HSE06 gives CuGa2PS2 (I-4m2, no. 119) an electron effective mass of 0.20 electron masses.

PBEsol predicts that TiMo2TaSi4 (Pmm2, no. 25) has a lattice constant a of 3.088 Å, a lattice constant b of 7.957 Å, a lattice constant c of 4.771 Å, a density of 7.552 g/cm³ and a mean distance to the nearest neighbour of 2.585 Å.

PBEsol predicts that ordered ZrSe0.5S0.5 (C2/c, no. 15) has a volume of 18.5 Å³ per atom.

optB88-vdW gives a nanosheet of WMoS3Te (biaxially strained in plane by +0.8%) (remark: doubtful) an ionization energy of 6.01 eV.